Relaxed structures from a DFT study of an O vacancy near the interface of HfO2 on In-terminated InP(001)

They can include metastable forms and reference structures, such as a clean host or a free molecule. Learned potentials proposed many of the starting structures, and made any amorphous part.

A periodic cell (H2Hf40In48O90P40, charge +1, net moment 1 μB), relaxed in HSE06:
220
Lattice="11.8136 0 0 0 11.8136 0 -0.8021 0.7051 27.9106" pbc="T T T"
H 9.417 10.537 0.025
O 1.338 1.644 0.213
In 9.097 5.647 0.254
In 11.702 8.852 0.252
In 5.278 9.324 0.264
In 8.671 0.167 0.645
In 11.531 3.118 0.821
In 2.73 0.162 1.151
P 7.141 4.51 1.539
P 4.014 7.584 1.628
P 1.32 4.85 1.68
P 10.05 7.542 1.666
P 6.906 10.552 1.827
P 4.312 1.934 1.867
P 1.042 10.392 1.995
P 9.983 1.679 2.153
In 5.62 6.083 3.009
In 8.468 9.017 3.146
In 2.638 3.353 3.248
In 11.551 6.108 3.224
In 2.644 8.939 3.338
In 5.578 0.236 3.367
In 8.421 3.219 3.378
In 11.481 0.147 3.487
P 7.024 7.525 4.622
P 1.23 1.73 4.715
P 4.186 4.733 4.694
P 10.002 4.689 4.723
P 9.926 10.433 4.748
P 7.031 1.69 4.841
P 1.128 7.551 4.8
P 4.064 10.533 4.756
In 2.612 0.218 6.235
In 8.535 0.166 6.23
In 5.54 3.206 6.231
In 11.478 3.159 6.164
In 2.665 6.114 6.218
In 8.501 6.127 6.194
In 5.587 9.026 6.153
In 11.455 9.042 6.239
P 1.135 4.642 7.636
P 4.067 1.722 7.688
P 10.03 1.657 7.66
P 7.041 4.65 7.699
P 4.105 7.608 7.69
P 9.972 7.577 7.689
P 7.052 10.49 7.658
P 1.111 10.559 7.685
In 8.533 3.131 9.117
In 2.565 3.19 9.147
In 11.474 6.103 9.125
In 2.588 9.072 9.144
In 5.574 12.014 9.06
In 5.557 6.12 9.175
In 8.532 9.056 9.177
In 11.47 12.015 9.2
P 4.088 10.591 10.549
P 7.052 1.622 10.564
P 10.016 4.603 10.577
P 4 4.687 10.635
P 1.088 7.606 10.617
P 7.064 7.569 10.634
P 1.099 1.748 10.652
P 10.037 10.486 10.677
In 5.516 3.118 11.928
In 5.562 9.11 11.985
In 2.624 12.071 12.008
In 8.569 6.054 12.068
In 2.496 6.158 12.149
In 8.525 11.968 12.071
In -0.347 3.241 12.166
In 11.442 8.967 12.236
P 6.978 4.556 13.384
P 4.125 1.681 13.549
P 9.874 1.763 13.53
P 4.034 7.755 13.483
P 7.051 10.461 13.541
P 1.24 10.584 13.502
P 1.001 4.772 13.729
P 9.999 7.383 13.668
In 5.555 6.16 14.657
In 11.261 11.888 14.69
In 2.832 3.439 14.789
In 5.733 12.08 14.934
In 8.189 3.033 15.015
In 8.393 8.842 14.989
In 2.908 9.419 15.039
O 10.123 10.187 15.198
O 4.015 5.066 15.614
In 11.239 6.037 15.583
O 9.783 4.506 15.829
O 7 7.189 15.809
O 7.068 1.442 15.986
O 4.45 10.641 15.959
H 2.205 8.948 16.539
O -0.329 7.919 16.672
O -0.245 11.811 16.756
O 2.544 3.072 16.857
Hf 10.704 9.826 17.04
O 1.023 5.639 17.159
O 8.651 8.913 17.207
Hf 3.23 5.11 17.471
O 5.105 1.057 17.74
Hf 9.202 4.066 17.66
Hf 7.127 7.245 17.79
O 6.824 11.068 17.804
O 9.017 2.035 17.879
O -0.351 2.903 17.858
O 3.008 7.109 17.875
Hf 4.812 10.795 17.893
Hf 7.154 1.249 18.134
O 10.351 5.787 18.057
Hf 0.995 7.542 18.215
O 5.798 8.702 18.243
Hf 3.442 1.98 18.274
O 4.547 3.786 18.311
O 0.574 9.527 18.34
O 9.683 11.094 18.299
Hf 10.851 1.036 18.365
O 5.401 6.254 18.43
O 2.92 11.761 18.382
O 7.662 5.2 18.474
Hf 0.14 4.529 18.797
Hf 8.104 9.998 19.044
O 2.123 4.753 19.203
Hf 4.245 7.695 19.443
O 8.37 7.673 19.402
O 4.006 9.787 19.528
O 6.568 2.641 19.629
O 9.915 4.16 19.629
Hf 5.925 4.587 19.589
O 0.42 11.885 19.572
Hf 1.865 10.445 19.664
O -0.155 6.862 19.949
O 2.156 8.205 19.94
O 7.716 12.148 19.914
Hf 9.651 6.252 20.022
O 3.149 2.46 20.168
O 10.357 1.439 20.476
O 4.18 5.536 20.57
O 6.794 9.733 20.64
O 9.499 9.999 20.592
O 5.032 12.14 20.684
O 0.341 4.013 20.751
Hf 2.332 4.284 21.194
Hf 10.951 11.43 21.241
O 0.564 9.895 21.332
Hf 6.79 1.411 21.366
O 4.815 7.983 21.398
Hf 4.986 10.236 21.429
Hf 10.222 3.236 21.464
O 6.533 5.027 21.518
O 2.853 11.104 21.474
Hf 1.029 7.796 21.734
Hf 3.434 1.263 21.801
O 9.348 5.196 21.758
O 8.24 2.731 22.058
Hf 8.204 9.884 22.145
O 2.021 2.664 22.318
O 1.846 5.968 22.366
Hf 5.022 6.146 22.401
O 5.08 2.148 22.499
O 8.188 7.986 22.57
O 6.747 11.44 22.575
O 0.425 12.251 22.579
O 9.685 11.17 22.818
O -0.417 7.732 22.96
O 2.338 8.777 22.976
O 3.959 4.528 23.118
O -0.582 3.296 23.16
Hf 7.912 4.642 23.206
Hf 1.632 10.691 23.257
O 4.674 10.195 23.412
O 2.723 0.732 23.743
Hf 0.757 2.056 23.894
O 6.524 6.053 23.892
O 4.02 6.793 24.163
O 8.01 9.883 24.29
O -0.045 10.043 24.315
Hf 4.678 3.044 24.445
O 6.622 3.295 24.374
Hf 2.197 5.685 24.441
O 9.085 5.984 24.373
Hf 8.03 7.782 24.544
O 9.036 3.49 24.592
Hf 6.248 10.97 24.611
O 2.155 3.608 24.675
O 10.848 0.906 24.75
O 5.974 8.435 24.793
Hf 3.753 8.816 24.789
Hf 9.884 10.822 24.821
O 5.194 0.942 24.899
O 0.156 5.922 24.857
Hf -0.109 8.072 24.932
O 2.482 10.382 25.112
O 7.97 12.103 25.222
Hf 10.4 4.745 25.333
O 1.956 7.629 25.277
O 9.796 8.625 25.393
Hf 7.899 2.195 25.642
O -0.084 3.251 25.84
Hf 5.491 6.562 25.756
Hf 3.39 12.11 25.779
O 1.433 1.241 25.911
O 4.998 4.612 25.991
O 4.863 10.476 26.106
O 3.716 2.407 26.388
O 7.337 6.899 26.441
Hf -0.606 1.225 26.645
Hf 1.845 3.289 26.656
O 2.234 5.256 26.669
O 4.159 7.792 26.656
O 10.648 11.099 26.774
O 9.454 2.099 26.976
O 0.211 8.225 27.084
O 9.774 5.095 27.238
O 6.744 2.262 27.299
In 2.01 7.192 27.514
O 3.125 11.615 27.746
In 5.137 3.474 27.84

A periodic cell (H2Hf40In48O90P40), relaxed in HSE06:
220
Lattice="11.8136 0 0 0 11.8136 0 -0.8021 0.7051 27.9106" pbc="T T T"
H 9.48 10.546 0.113
O 1.336 1.672 0.195
In 9.075 5.665 0.287
In 11.719 8.854 0.255
In 5.265 9.334 0.256
In 8.682 0.183 0.649
In 11.507 3.103 0.819
In 2.722 0.187 1.135
P 7.125 4.512 1.555
P 4.007 7.592 1.63
P 1.308 4.84 1.669
P 10.057 7.555 1.675
P 6.903 10.561 1.814
P 4.316 1.935 1.88
P 1.046 10.407 1.994
P 9.969 1.688 2.183
In 5.609 6.092 3.009
In 8.463 9.027 3.136
In 2.628 3.357 3.241
In 11.553 6.102 3.22
In 2.641 8.948 3.334
In 5.575 0.233 3.364
In 8.403 3.23 3.392
In 11.476 0.146 3.488
P 7.022 7.53 4.616
P 1.225 1.73 4.71
P 4.178 4.737 4.69
P 9.996 4.694 4.724
P 9.92 10.431 4.747
P 7.022 1.687 4.847
P 1.125 7.553 4.792
P 4.063 10.534 4.756
In 5.582 9.023 6.149
In 2.604 0.218 6.229
In 8.529 0.162 6.229
In 11.464 3.15 6.155
In 5.528 3.208 6.227
In 2.66 6.118 6.214
In 8.497 6.132 6.19
In 11.45 9.037 6.234
P 1.117 4.643 7.611
P 10.029 1.641 7.66
P 4.056 1.723 7.678
P 7.039 4.647 7.688
P 4.1 7.611 7.687
P 9.969 7.576 7.684
P 7.048 10.481 7.651
P 1.101 10.559 7.676
In 5.566 12.009 9.043
In 8.527 3.12 9.107
In 2.533 3.186 9.122
In 11.468 6.095 9.117
In 2.581 9.081 9.139
In 5.56 6.123 9.168
In 8.531 9.053 9.176
In 11.455 11.989 9.215
P 7.048 1.603 10.541
P 4.081 10.6 10.538
P 1.085 1.741 10.64
P 10.02 4.583 10.559
P 3.973 4.686 10.579
P 1.069 7.618 10.598
P 7.074 7.565 10.629
P 10.023 10.463 10.701
In 5.482 3.106 11.862
In 5.581 9.134 11.965
In 2.604 12.069 12.009
In 8.554 6.004 12.055
In 2.523 6.191 12.098
In 8.519 11.977 12.09
In 11.436 3.199 12.171
In 11.413 8.916 12.271
P 6.941 4.508 13.305
P 4.061 7.775 13.441
P 4.125 1.682 13.523
P 1.204 10.579 13.483
P 9.823 1.777 13.567
P 1.036 4.781 13.646
P 7.061 10.441 13.565
P 9.977 7.291 13.713
In 5.628 6.192 14.593
In 2.902 3.522 14.731
In 11.186 11.84 14.678
In 5.718 12.071 14.933
In 8.36 8.773 15.047
In 2.903 9.422 14.997
In 8.105 3.092 15.134
O 10.106 10.099 15.195
O 4.091 5.129 15.548
In -0.367 6.046 15.559
O 7 7.168 15.838
O 6.995 1.438 16.032
O 4.372 10.691 15.974
H 2.117 8.806 16.389
O 10.873 4.349 16.73
O -0.362 7.849 16.721
O -0.328 11.761 16.731
O 2.552 3.261 16.755
O 1.19 5.737 17.122
Hf 10.662 9.78 17.065
O 8.62 8.909 17.236
Hf 3.409 5.225 17.44
Hf 9.096 4.214 17.599
O 4.975 1.152 17.819
O 9.321 6.259 17.815
Hf 7.306 7.081 17.844
O 3.1 7.227 17.886
Hf 4.69 10.96 17.912
O 6.711 11.115 17.861
O 9.058 2.132 17.964
Hf 7.122 1.289 18.179
Hf 1.062 7.554 18.209
O 0.635 9.534 18.247
Hf 3.208 2.073 18.258
O 0.571 2.298 18.267
O 4.526 3.736 18.271
O 9.627 11.041 18.304
Hf 10.846 0.971 18.381
O 5.348 6.167 18.359
O 6.011 8.606 18.424
O 2.814 11.813 18.432
Hf 0.361 4.211 18.463
O 7.478 5.007 18.649
O 2.213 4.724 19.102
Hf 7.986 9.949 19.056
O 10.196 4.3 19.317
Hf 4.382 7.707 19.401
O 4.007 9.797 19.477
Hf 5.806 4.496 19.648
O 8.282 7.77 19.59
O 0.284 11.714 19.593
O 6.489 2.588 19.686
Hf 1.816 10.413 19.678
O -0.228 6.94 19.761
Hf 9.655 6.357 19.889
O 7.705 12.175 19.927
O 2.143 8.232 19.967
O 3.201 2.507 20.189
O 10.357 1.455 20.466
O 0.382 4.049 20.592
O 4.151 5.543 20.605
O 9.432 10.037 20.62
O 6.732 9.818 20.733
O 5.035 12.122 20.773
Hf 2.299 4.298 21.125
Hf 10.286 3.324 21.296
Hf 10.896 11.427 21.264
Hf 6.814 1.415 21.41
O 4.81 7.982 21.406
O 0.539 9.885 21.386
Hf 4.894 10.204 21.428
O 2.824 11.115 21.472
O 6.486 4.977 21.581
O 9.321 5.19 21.565
Hf 1.071 7.823 21.748
Hf 3.443 1.284 21.805
O 8.282 2.775 22.01
Hf 8.17 9.91 22.179
O 2.004 2.691 22.292
O 1.843 5.967 22.357
Hf 5.028 6.15 22.424
O 5.07 2.184 22.523
O 8.154 8.009 22.6
O 0.409 12.255 22.583
O 6.843 11.556 22.688
O 9.677 11.153 22.871
O -0.604 3.277 23.011
O -0.391 7.725 22.967
O 2.368 8.796 22.969
Hf 7.944 4.627 23.142
O 3.965 4.56 23.205
Hf 1.612 10.71 23.259
O 4.714 10.209 23.425
O 2.709 0.749 23.736
Hf 0.722 2.085 23.844
O 6.545 6.044 23.913
O 4.026 6.813 24.179
O 9.114 5.989 24.307
O -0.043 10.048 24.341
O 6.667 3.281 24.36
Hf 2.211 5.688 24.414
O 8 9.882 24.352
Hf 4.719 3.063 24.452
Hf 8.026 7.775 24.549
O 9.074 3.504 24.594
O 2.102 3.622 24.649
Hf 6.269 11.019 24.633
O 10.814 0.92 24.749
O 5.968 8.418 24.815
Hf 3.777 8.834 24.796
O 5.189 0.965 24.926
O 0.159 5.922 24.879
Hf -0.104 8.072 24.93
Hf 9.873 10.81 24.851
O 2.491 10.395 25.104
O 1.962 7.641 25.262
O 7.988 12.109 25.313
Hf 10.376 4.794 25.367
O 9.804 8.609 25.41
Hf 7.938 2.219 25.655
O -0.116 3.262 25.794
Hf 5.499 6.561 25.762
Hf 3.376 12.129 25.769
O 1.42 1.251 25.901
O 5.046 4.603 26.013
O 4.857 10.486 26.111
O 3.696 2.434 26.387
O 7.346 6.887 26.456
Hf -0.601 1.236 26.625
Hf 1.823 3.308 26.617
O 2.264 5.263 26.658
O 4.159 7.798 26.672
O 10.665 11.111 26.791
O 9.475 2.137 27.02
O 0.229 8.229 27.093
O 6.762 2.283 27.306
O 9.75 5.12 27.267
In 2.039 7.205 27.485
O 3.115 11.631 27.74
In 5.13 3.467 27.844

A periodic cell (H2Hf40In48O90P40, charge +1, net moment 1 μB), relaxed in HSE06:
220
Lattice="11.8136 0 0 0 11.8136 0 -0.8021 0.7051 27.9106" pbc="T T T"
O 1.356 1.687 0.224
In 9.118 5.659 0.266
In 11.778 8.847 0.286
In 5.318 9.369 0.32
H 9.628 10.545 0.284
In 8.777 0.206 0.672
In 11.559 3.141 0.836
In 2.752 0.203 1.168
P 7.18 4.526 1.573
P 4.06 7.6 1.639
P 1.37 4.867 1.673
P 10.097 7.544 1.669
P 6.973 10.594 1.824
P 4.354 1.945 1.9
P 1.092 10.41 2.018
P 10.032 1.729 2.208
In 5.665 6.105 3.013
In 8.519 9.034 3.124
In 2.677 3.377 3.248
In 11.6 6.114 3.219
In 2.697 8.955 3.346
In 5.627 0.247 3.371
In 8.455 3.253 3.409
In 11.524 0.163 3.497
P 7.079 7.545 4.613
P 1.284 1.742 4.713
P 4.231 4.75 4.692
P 10.059 4.707 4.736
P 9.968 10.438 4.74
P 1.174 7.558 4.794
P 4.121 10.541 4.762
P 7.074 1.698 4.852
In 5.639 9.029 6.145
In 2.66 0.227 6.223
In 8.576 0.161 6.218
In 5.575 3.216 6.218
In 11.529 3.162 6.155
In 2.707 6.119 6.207
In 8.547 6.145 6.179
In 11.497 9.046 6.219
P 10.079 1.647 7.638
P 1.186 4.642 7.628
P 4.115 1.727 7.677
P 7.085 4.66 7.674
P 4.153 7.609 7.674
P 10.019 7.585 7.675
P 7.102 10.485 7.656
P 1.151 10.564 7.66
In 5.618 12.014 9.037
In 8.573 3.124 9.063
In 2.613 3.185 9.13
In 11.518 6.106 9.095
In 2.629 9.077 9.103
In 5.602 6.121 9.15
In 8.576 9.042 9.166
In 11.502 11.998 9.177
P 7.109 1.622 10.526
P 10.049 4.593 10.524
P 4.128 10.583 10.508
P 1.141 1.726 10.616
P 4.059 4.679 10.611
P 1.128 7.618 10.577
P 7.103 7.559 10.625
P 10.075 10.468 10.67
In 5.581 3.106 11.895
In 8.589 6.003 12.023
In 5.597 9.117 11.953
In 2.656 12.041 11.969
In 8.546 11.95 12.037
In -0.308 3.23 12.086
In 2.562 6.184 12.081
In -0.325 8.95 12.219
P 7.037 4.515 13.401
P 4.094 7.75 13.443
P 4.185 1.638 13.471
P 9.952 1.719 13.477
P 7.044 10.494 13.526
P 1.286 10.562 13.485
P 1.05 4.772 13.606
P 9.99 7.36 13.622
In 2.908 3.432 14.617
In 5.619 6.165 14.637
In 11.306 11.845 14.686
In 8.179 2.818 14.943
In 8.395 8.867 14.926
In 2.939 9.376 15.019
In 5.688 12.044 14.989
O 10.157 10.148 15.147
In 11.36 6.086 15.418
O 4.048 5.072 15.497
O 6.989 7.251 15.784
O 6.97 1.482 15.992
O 4.37 10.657 16.003
H 2.116 8.702 16.387
O 2.488 3.085 16.629
O 10.54 4.683 16.742
O -0.451 7.857 16.669
O -0.285 11.78 16.742
O 1.073 5.701 16.962
Hf 10.658 9.81 17.034
O 8.581 9.04 17.108
Hf 3.084 5.076 17.274
Hf 8.875 4.036 17.647
O 4.898 1.162 17.77
Hf 7.224 7.518 17.766
O 9.059 2.015 17.881
O 3.124 7.044 17.854
O 6.699 11.251 17.87
O 6.945 3.702 17.952
Hf 4.719 10.869 17.954
Hf 1.007 7.51 18.117
Hf 6.954 1.535 18.228
Hf 3.136 1.99 18.209
O 0.32 2.529 18.183
O 5.685 8.82 18.2
O 4.26 3.841 18.302
O 8.424 5.934 18.287
O 0.588 9.494 18.254
O 9.705 11.049 18.327
Hf 10.858 1.016 18.389
O 2.793 11.746 18.413
Hf 0.068 4.44 18.516
O 5.772 6.335 18.719
O 1.974 4.835 19.062
Hf 8.028 10.261 19.133
O -0.48 6.642 19.302
O 9.922 4.246 19.356
Hf 4.323 7.669 19.368
O 8.361 8.098 19.48
O 3.876 9.745 19.543
Hf 5.708 4.437 19.578
O 0.324 11.775 19.618
Hf 1.765 10.394 19.683
O 6.124 2.509 19.926
O 2 8.085 19.928
O 7.673 12.314 19.915
Hf 9.438 6.426 19.965
O 3.012 2.446 20.134
O 10.361 1.482 20.494
O 0.219 4.139 20.617
O 4.067 5.385 20.607
O 9.414 10.226 20.68
O 6.698 9.893 20.766
O 5.004 12.066 20.869
Hf 2.18 4.294 21.05
Hf 10.221 3.335 21.341
Hf 10.935 11.487 21.315
O 4.753 7.907 21.357
O 0.556 9.889 21.41
Hf 6.747 1.421 21.518
O 6.49 5 21.489
Hf 4.809 10.152 21.457
O 2.782 11.133 21.499
O 9.269 5.249 21.61
Hf 3.387 1.3 21.807
Hf 1.254 7.873 21.866
O 8.246 2.803 22.018
Hf 8.167 9.965 22.229
O 1.962 2.746 22.303
O 1.92 5.958 22.363
Hf 5 6.076 22.386
O 5.002 2.17 22.581
O 8.215 8.037 22.572
O 0.433 12.294 22.634
O 6.923 11.617 22.795
O 9.731 11.149 22.93
O -0.28 7.714 22.967
O 2.512 8.88 22.982
O -0.645 3.305 23.061
Hf 7.915 4.623 23.174
O 4.01 4.562 23.329
Hf 1.629 10.76 23.322
O 4.787 10.196 23.453
O 2.721 0.778 23.766
Hf 0.713 2.132 23.889
O 6.546 6.042 23.872
O 4.067 6.84 24.163
O 9.128 5.978 24.3
O 6.666 3.248 24.365
Hf 2.27 5.672 24.443
O 8.038 9.871 24.373
O 0 10.026 24.375
Hf 4.716 3.037 24.51
Hf 8.056 7.767 24.537
O 9.052 3.498 24.621
O 2.121 3.601 24.682
Hf 6.306 11.001 24.701
O 10.84 0.915 24.788
Hf 3.831 8.84 24.84
O 0.192 5.904 24.887
O 6.021 8.424 24.853
Hf 9.91 10.79 24.894
O 5.222 0.94 24.993
Hf -0.077 8.039 24.961
O 2.531 10.407 25.134
O 1.994 7.645 25.232
Hf 10.4 4.772 25.347
O 9.829 8.58 25.418
O 8.02 12.065 25.417
Hf 7.941 2.194 25.683
Hf 5.529 6.536 25.747
O -0.095 3.246 25.81
Hf 3.402 12.129 25.821
O 1.446 1.245 25.951
O 5.093 4.59 26.059
O 4.876 10.457 26.159
O 3.716 2.433 26.427
O 7.385 6.848 26.428
Hf -0.577 1.226 26.665
Hf 1.848 3.304 26.652
O 2.302 5.264 26.654
O 4.181 7.744 26.674
O 10.717 11.094 26.818
O 9.486 2.114 27.041
O 0.284 8.224 27.103
O 6.794 2.282 27.34
O 9.802 5.116 27.256
In 2.092 7.2 27.499
O 3.158 11.645 27.786
In 5.177 3.475 27.89

A periodic cell (H2Hf40In48O91P40), relaxed in r2SCAN:
221
Lattice="11.8136 0 0 0 11.8136 0 -0.8021 0.7051 27.9106" pbc="T T T"
O 1.407 1.485 0.217
In 9.135 5.64 0.151
In 5.245 9.236 0.219
In 11.555 8.98 0.313
In 11.506 3.142 0.454
H 9.817 10.501 0.528
In 8.812 0.2 0.647
In 2.764 0.114 1.178
P 7.162 4.542 1.484
P 1.255 4.797 1.627
P 3.994 7.562 1.646
P 10.023 7.494 1.662
P 6.953 10.534 1.671
P 4.347 1.925 1.83
P 1.06 10.37 2.037
P 10.085 1.806 2.092
In 5.647 6.079 2.988
In 8.466 9.025 3.096
In 2.666 3.34 3.192
In 11.536 6.085 3.213
In 5.648 0.207 3.28
In 8.444 3.246 3.323
In 11.501 0.199 3.44
In 2.652 8.909 3.37
P 7.043 7.53 4.605
P 1.265 1.743 4.697
P 4.199 4.723 4.662
P 10.011 4.675 4.731
P 9.943 10.449 4.689
P 4.118 10.529 4.717
P 7.075 1.672 4.783
P 1.129 7.506 4.8
In 2.652 0.209 6.206
In 11.498 3.143 6.167
In 5.567 3.179 6.185
In 2.683 6.084 6.222
In 8.513 6.125 6.191
In 5.606 9.014 6.154
In 11.458 9.042 6.204
In 8.555 11.961 6.211
P 1.154 4.62 7.645
P 10.055 1.623 7.657
P 4.108 1.703 7.667
P 7.052 4.624 7.68
P 4.126 7.585 7.689
P 10.001 7.565 7.675
P 1.141 10.537 7.652
P 7.085 10.465 7.658
In 8.552 3.105 9.112
In 2.6 3.161 9.139
In 11.496 6.094 9.14
In 5.601 11.989 9.063
In 5.571 6.087 9.19
In 2.601 9.05 9.15
In 8.552 9.008 9.187
In 11.493 11.964 9.205
P 4.118 10.558 10.548
P 7.078 1.595 10.568
P 1.144 1.701 10.63
P 10.028 4.584 10.574
P 1.118 7.581 10.644
P 4.004 4.66 10.652
P 7.091 7.522 10.655
P 10.076 10.407 10.686
In 5.519 3.081 11.943
In 5.584 9.073 12.01
In 2.656 12.034 12.029
In -0.281 3.225 12.128
In 8.573 5.989 12.123
In 8.535 11.88 12.055
In 2.516 6.139 12.216
In -0.344 8.904 12.314
P 9.975 1.658 13.421
P 6.966 4.494 13.429
P 4.111 7.704 13.536
P 1.296 10.533 13.524
P 4.149 1.646 13.575
P 7.05 10.441 13.572
P 9.996 7.311 13.739
P 0.969 4.747 13.757
In 11.32 11.847 14.714
In 2.878 3.469 14.764
In 5.649 6.142 14.801
In 8.252 2.834 14.851
In 8.405 8.836 15.039
In 5.744 12.06 15.027
In 2.971 9.369 15.089
O 10.146 10.174 15.216
O 4.022 5.104 15.631
In 11.103 5.927 15.71
O 9.397 4.241 15.812
O 7.194 1.401 15.93
O 7.095 7.185 15.915
O 4.488 10.604 16.037
H 2.131 8.911 16.505
O -0.388 7.922 16.728
O 2.59 3.094 16.787
O -0.236 11.814 16.779
O 1.088 5.649 17.106
Hf 10.722 9.831 17.089
O 8.649 9.006 17.217
Hf 3.18 5.16 17.48
O 5.085 1.128 17.675
O 6.982 3.511 17.68
O 10.447 5.534 17.663
O 9.141 1.986 17.835
Hf 8.937 4.122 17.771
O 6.854 11.195 17.831
O 3.011 7.171 17.896
Hf 7.231 7.348 17.934
Hf 4.861 10.839 17.975
Hf 7.152 1.475 18.144
O 0.196 2.726 18.065
Hf 3.393 2.015 18.243
Hf 0.953 7.511 18.224
O 5.833 8.777 18.324
O 0.633 9.532 18.329
Hf 10.945 1.11 18.392
O 4.407 3.844 18.415
O 5.418 6.29 18.405
O 2.938 11.768 18.417
O 9.828 11.046 18.477
Hf 0.044 4.53 18.792
O 7.804 5.563 18.774
Hf 8.124 10.118 19.051
O 2.025 4.882 19.229
Hf 6.08 4.525 19.368
O 9.96 3.917 19.505
Hf 4.255 7.669 19.456
O 8.43 7.997 19.511
O 3.993 9.783 19.565
O 0.466 11.883 19.643
Hf 1.879 10.434 19.654
O 6.363 2.55 19.862
O -0.233 6.933 19.862
O 2.148 8.18 20.013
O 7.783 12.209 19.991
O 3.041 2.469 20.159
O 10.417 1.48 20.552
O 4.043 5.677 20.598
O 6.78 9.833 20.662
O 9.571 9.926 20.718
O 5.005 12.125 20.701
O 0.282 4.128 20.838
Hf 9.608 7.103 20.99
Hf 2.295 4.344 21.159
Hf 10.946 11.443 21.217
Hf 6.781 1.4 21.409
Hf 10.228 3.333 21.394
O 4.835 8.033 21.449
O 0.59 9.89 21.361
O 6.452 5.005 21.484
Hf 4.942 10.218 21.472
O 2.845 11.059 21.512
Hf 0.955 7.758 21.645
Hf 3.396 1.266 21.744
O 9.274 5.244 21.701
O 8.239 2.767 22.075
Hf 8.171 9.993 22.125
O 1.997 2.703 22.333
Hf 4.979 6.153 22.347
O 10.951 7.673 22.347
O 1.799 5.992 22.398
O 8.289 7.969 22.393
O 4.992 2.147 22.531
O 0.417 12.247 22.596
O 6.612 11.379 22.659
O 9.56 11.399 22.774
Hf 7.822 4.6 23.139
O 3.902 4.582 23.223
Hf 1.625 10.682 23.226
O -0.636 3.484 23.331
O 1.885 8.597 23.295
O 4.462 10.135 23.45
O 2.72 0.737 23.725
Hf 0.746 2.07 23.823
O 6.525 6.11 23.847
O 9.079 5.975 24.199
O 4.023 6.898 24.177
O 8.1 9.848 24.201
O -0.164 10.082 24.168
O 6.562 3.263 24.339
Hf 4.638 3.018 24.404
Hf 2.212 5.753 24.46
Hf 8.112 7.76 24.504
Hf 6.222 10.83 24.625
O 10.766 1.018 24.724
O 8.935 3.509 24.664
O 1.913 3.716 24.698
O 0.152 6.177 24.698
O 6.08 8.581 24.743
Hf 9.856 10.898 24.735
O 5.2 0.88 24.931
Hf 10.464 4.751 25.035
Hf 3.694 8.842 24.951
Hf 0.077 8.247 25.07
O 2.331 10.387 25.167
O 9.873 8.524 25.299
O 7.909 11.992 25.314
Hf 7.818 2.14 25.618
O 2.05 7.595 25.611
Hf 5.535 6.59 25.703
Hf 3.369 12.117 25.737
O 1.341 1.33 25.773
O 5.009 4.665 25.992
O 4.753 10.45 26.078
O -0.253 3.435 26.215
O 3.665 2.422 26.3
O 7.403 6.955 26.336
Hf -0.615 1.207 26.627
Hf 1.803 3.296 26.678
O 2.229 5.233 26.733
O 4.398 7.889 26.715
O 10.683 11.085 26.665
O 9.367 1.945 26.996
O 9.746 5.196 27.023
O 0.158 8.379 27.105
O 6.733 2.28 27.292
In 1.787 7.068 27.741
O 3.115 11.614 27.707
In 5.125 3.511 27.806
